MoP (space group P-6m2), free-standing 1.12 nm thick (10-10) film, 8 atomic layers, unlike faces with the top one P-terminated, with 9.7 N atoms/nm² adsorbed in an ordered layer on the top face | RPBE on rescaled r2SCAN geometries (remark: not checked against measurements) | [E(slab + n N) − E(slab) − (n/2) E(N₂)]/n without ZPE 1.33 eV
LaAlO₃ (perovskite), (001) film, 0% epitaxial strain, C2/c structure | r2SCAN+rVV10 (remark: not checked against measurements; its symmetry isn't settled) | ECoN(Al) 6 | largest deviation of Al from its ideal lattice site 0.00 angstrom | largest deviation of O from its ideal lattice site 0.15 angstrom
amorphous multicomponent oxide with In, Ga and Zn cations in a mole ratio of 2:1:2, Zn atom (bonded to 4 O; 3.10 Å from the defect) at an O vacancy holding one H (charge +1; as H on metal; the missing O was bonded to 2 In and 2 Zn; nearest metals In at 2.1 Å, In at 2.3 Å, Zn at 2.5 Å, Zn at 3.1 Å and In at 3.7 Å) | r2SCAN meta-GGA (remark: not checked against measurements; a learned potential made the glass; without the cell's charged background, about 0.2 eV higher per unit of positive charge; with the core hole its sign may differ) | initial-state Zn 1s core-level shift (CLS) from the mean Zn binding energy in the defect-free film 0.02 eV | initial-state Zn 1s core-level binding energy shift relative to the same atom in the defect-free structure 0.16 eV
aqueous cleavage of the Ge-F bond of [GeF5-F]²⁻ by OH⁻, 3 extra explicit H2O, [etchant] = 1 M, dissociative mechanism | PBE0-D3(BJ)/SMD//B3LYP-D4 (remark: this method missed its lab check; continuum solvation is poor at so high a charge) | ΔG(separated reactants → reactant complex) at 25 °C 32.3 kJ mol⁻¹ | Gibbs energy of the reaction intermediate referenced to the infinitely separated reactants (after bond scission, with no group in its place, 25 °C) 129.0 kJ mol⁻¹ | relative free energy of the product complex (PC) at 25 °C, with the sum of the isolated reactants set to zero 0.6 kJ mol⁻¹
dissociation of adsorbed NH₃ to adsorbed NH₂ and H on Ru(0001) with 1.9 preadsorbed acetylacetonate ligands per nm², 1.59 nm² cell, acac: acetylacetonate | harmonic transition-state theory on r2SCAN+rVV10//rev-vdW-DF2 (remark: the same calculation in rev-vdW-DF2 missed its lab check on clean surfaces' barriers; the barrier may be too high, as the path starts above the reactants' lowest state; any barrier to entering the layer is left out) | log10 of the reactive sticking probability at 300 °C, assuming no blocking by the layer -2.5
surface reaction SiF₂CH₃_ads → CH₃_ads + SiF₂_ads on tetragonal MoSi₂(112), Si termination | rev-vdW-DF2 (remark: not checked against measurements) | reaction energy relative to isolated adsorbed species, without coadsorbate interactions -0.07 eV
β-Si3N4(0001) with 6.0 NH2 and 6.0 NH per nm², reaction N-MoCl4* + NH3 → N-MoCl3(NH2)* + HCl (co-reactant's ligand exchange; following N-H* + MoCl5 → N-MoCl4* + HCl; the grafted Mo is bonded to one N of the surface; one surface proton has also moved), 1.50 nm² cell | transition-state theory on RPBE//r2SCAN+rVV10 (remark: r2SCAN+rVV10 missed its lab check on barriers; the products lie above the transition state) | lg(k/s⁻¹), adsorbed state → TS, at 300 °C 5.1 | lg(k/s⁻¹), adsorbed state → TS, at 400 °C 6.3
the reaction 3 MoO2I2(g) + 4 CO(g) → Mo(s) + 2 MoOI3(g) + 4 CO2(g) | r2SCAN+rVV10//rev-vdW-DF2 (remark: this method missed its lab check, putting depositions too far uphill) | electronic reaction energy ΔEr -3.40 eV | ΔG_rxn (200 °C, each gas at 1 bar) -2.21 eV | ΔG_rxn (300 °C, each gas at 1 bar) -2.02 eV | ΔG_rxn (400 °C, each gas at 1 bar) -1.83 eV
amorphous InGaZnO₄ with an O vacancy, quenched at a rate of 270 K/ps, mean of O bonded to 1 In and 2 Zn | r2SCAN meta-GGA (remark: a learned potential made the glass; not checked against measurements) | relative energy with respect to the average oxygen site, charge +2 -0.47 eV
gas-phase dissociative electron attachment e⁻ + Zn(OMe)2 → Zn(OMe) + OCH3⁻ | r2SCAN-D4//ωB97X-D3(BJ) (remark: not checked against measurements) | 0 K thermochemical limit for the reaction 1.91 eV
an isolated pair of neutral K and Ga atoms, lowest electronic state found, head-on collision, by centre-of-mass energy | scalar-relativistic r2SCAN (remark: not checked against measurements) | classical turning point at 1 eV 2.195 angstrom | classical turning point at 3 eV 1.937 angstrom | classical turning point at 10 eV 1.595 angstrom | classical turning point at 30 eV 1.294 angstrom | classical turning point at 100 eV 0.988 angstrom | classical turning point at 300 eV 0.730 angstrom
clean AlN(112̄0) surface, reaction Zn (adatom) + Al (top layer) → Zn (top layer) + Al (adatom) (an adatom's exchange into the top layer), cell cross-section 1.07 nm² parallel to the surface | ωB97M-V//r2SCAN+rVV10 (remark: not checked against measurements) | activation energy Ea 2.83 eV | barrier for the back reaction out of an intermediate 0.32 eV
an isolated pair of neutral F and Kr atoms, lowest electronic state found, head-on collision, by centre-of-mass energy | scalar-relativistic PBE0 (remark: not checked against measurements) | classical turning point at 1000 eV 0.4352 angstrom | classical turning point at 3000 eV 0.284 angstrom
SiCl3CH3 adsorbed on Si-terminated NbSi2(10-12) | detailed balance with unit sticking on optB88-vdW//rev-vdW-DF2 (remark: the same calculation in rev-vdW-DF2 missed its lab check on binding energies) | lg(k_des/s⁻¹) at T = 200 °C 11.0 | lg(k_des/s⁻¹) at T = 300 °C 11.8 | lg(k_des/s⁻¹) at T = 400 °C 12.3
rutile germanium(IV) oxide (space group P4₂/mnm), Mo_Ge defect, using elemental reference phases for the atomic chemical potentials | HSE06 hybrid DFT (remark: a hybrid suits this metal reservoir poorly; not checked against measurements) | ΔHf (EF = E_VBM + Eg/2) -0.52 eV | preferred defect charge q with the electron chemical potential at mid-gap 1 e | defect formation energy at the valence band maximum (q = +2) -3.16 eV | defect formation energy at the valence band maximum (q = +1) -2.42 eV | defect formation energy at the valence band maximum (q = 0) 0.04 eV | defect formation energy at the valence band maximum (q = -1) 3.74 eV
TiI3 adsorbed on Al-terminated γ-TiAl(110) | r2SCAN+rVV10//rev-vdW-DF2 (remark: the same calculation in rev-vdW-DF2 missed its lab check; the slab's lower magnetic state isn't used) | adsorption energy E_ads (negative = bound) -3.00 eV | formation energy E_f with respect to solid titanium and gaseous HI and H₂ -5.82 eV